Simulation summary

Calculations on KMnBi (space group P4/nmm) with r²SCAN yield a Neel temperature of 212 K, a mean field temperature of 681 K and a fastest magnon speed of 24 km/s. With r2SCAN+U, we obtain for iron(II) diphosphate (space group P-1) a Neel temperature of 12 K. With r²SCAN, we obtain for MoCo₂Zn₂ (space group Cmmm) a Neel temperature of 420 K. Calculations on 2H-niobium(IV) telluride (space group P6₃/mmc) with r²SCAN yield a Neel temperature of 100 K, a mean field temperature of 383 K and a magnon bandwidth of 515 meV. Calculations on KBaFeO₃ (space group Cmce) with r²SCAN yield a Neel temperature of 88 K and a slowest magnon speed of 3.4 km/s. With r²SCAN, we obtain for Na₃LiTc₂O₆ (space group C2/m) a Neel temperature of 88 K, a mean field temperature of 207 K and a Curie Weiss temperature of -197 K. Experimentally, Ca2MnO4 (I41/acd) has a Néel temperature of 114 K. With r²SCAN, we obtain for dicalcium manganate (space group Cmce) a Neel temperature of 74 K, a mean field temperature of 171 K, a Curie Weiss temperature of -204 K, a magnon bandwidth of 32 meV, a fastest magnon speed of 13 km/s and a slowest magnon speed of 0.70 km/s. Experimentally, Cr2O3 (R-3c) has a Néel temperature of 306.99 K (corundum, specific heat). With r²SCAN, we obtain for chromium sesquioxide (space group R-3c) a Neel temperature of 237 K, a mean field temperature of 334 K and a magnon bandwidth of 69 meV. Calculations on MgMnGeO₄ (space group Imma) with r²SCAN yield a Neel temperature of 60 K, a mean field temperature of 137 K, a Curie Weiss temperature of -156 K, a magnon bandwidth of 15 meV, a fastest magnon speed of 6.8 km/s and a slowest magnon speed of 1.7 km/s. With r²SCAN, we obtain for Sc5TiAl6 (space group Immm) a Neel temperature of 122 K, a mean field temperature of 209 K, a Curie Weiss temperature of 14 K, a magnon bandwidth of 228 meV and a fastest magnon speed of 80 km/s. Calculations on 6H-perovskite Ba₃MgRu₂O₉ with r²SCAN (remark: With all its spins parallel, the crystal lies 276 meV per spin above this order in r2SCAN, which is far more than in the model. So its spins don't follow the model, and none of these values can be relied on) yield a Neel temperature of 124 K, a mean field temperature of 277 K, a Curie Weiss temperature of -376 K, a magnon bandwidth of 63 meV and a fastest magnon speed of 34 km/s. With r²SCAN, we obtain for Sc₂Mn₂C₃ (space group C2/m) a Neel temperature of 509 K, a mean field temperature of 791 K, a Curie Weiss temperature of 154 K, a magnon bandwidth of 342 meV, a fastest magnon speed of 50 km/s and a slowest magnon speed of 28 km/s. With r2SCAN+rVV10, we obtain for C₂₂H₂₀Mn₂N₄O₁₂P₂ (space group P-1) a Neel temperature of 0.54 K. Calculations on MgCoRuSn (space group F-43m) with r²SCAN yield a Neel temperature of 439 K, a mean field temperature of 557 K and a fastest magnon speed of 240 km/s. Calculations on Mo8Mn (space group I4/mmm) with r²SCAN yield a Neel temperature of 642 K, a mean field temperature of 745 K, a Curie Weiss temperature of 137 K and a magnon bandwidth of 188 meV. With r²SCAN, we obtain for La2V2N5 (space group P1) a Neel temperature of 58 K and a slowest magnon speed of 1.3 km/s. Calculations on NaEuAsS₄ (space group Ama2) with r2SCAN+U yield a Neel temperature of 1.8 K, a mean field temperature of 2.4 K, a Curie Weiss temperature of -0.76 K, a magnon bandwidth of 0.25 meV, a fastest magnon speed of 0.091 km/s and a slowest magnon speed of 0.06 km/s. With r²SCAN, we obtain for Hf₂Co₂Ni (space group Immm) a Neel temperature of 182 K and a fastest magnon speed of 60 km/s. Calculations on Sc₄MnAl₃ (space group Pmmm) with r²SCAN yield a Neel temperature of 469 K. Calculations on MgFeAl₉ (space group P6₃/mmc) with r²SCAN (remark: The state that began with all its spins parallel has lost its moments, and lies 6.2 meV per spin above this order in r2SCAN, which is far less than parallel spins do in the model. So its spins don't follow the model, and none of these values can be relied on) yield a Neel temperature of 194 K, a mean field temperature of 216 K, a Curie Weiss temperature of -69 K, a magnon bandwidth of 263 meV and a fastest magnon speed of 150 km/s. With r²SCAN, we obtain for Nb₆MoFe (space group I4/mmm) a Neel temperature of 136 K, a mean field temperature of 220 K, a Curie Weiss temperature of 163 K and a fastest magnon speed of 16 km/s. Calculations on RbKCoO3 (space group P21/m) with r²SCAN yield a Neel temperature of 34 K, a mean field temperature of 72 K, a Curie Weiss temperature of -78 K, a magnon bandwidth of 13 meV, a fastest magnon speed of 5.3 km/s and a slowest magnon speed of 1.5 km/s. With r²SCAN, we obtain for BaMn₂Se₃ (space group Cmcm) a Neel temperature of 100 K, a mean field temperature of 392 K, a magnon bandwidth of 56 meV, a fastest magnon speed of 17 km/s and a slowest magnon speed of 2.7 km/s. With r²SCAN, we obtain for Mg₃MnN₃ (space group Cmcm) a Neel temperature of 53 K.